First-principles data

compound; space group; case; method; remark; top zone-centre optical mode [cm^-1]
InAl2; I4/mmm; -; PET-OMat-S (machine-learned potential); without LO-TO splitting; 247
In5AlN5As; P3m1; -; PET-OMAD-S (machine-learned potential); without LO-TO splitting; 703
MgZn3Si4As8; P1; -; PET-OMat-S (machine-learned potential); without LO-TO splitting; 396
SnGe4SiN8; R3m; -; r²SCAN; without LO-TO splitting; 854
Na2HgSiS4; I-42m; -; MACE-MPA-0 (machine-learned potential); without LO-TO splitting; 477
Ca2InSbO6; C2/m; +0.8% biaxial strain in the (100) plane; GGA-PBEsol; without LO-TO splitting; 701
ScInPbBr6; P312; -; DFT-LDA; without LO-TO splitting; 232
W3Mo3Al2; R32; -; PET-OMAD-S (machine-learned potential); without LO-TO splitting; 346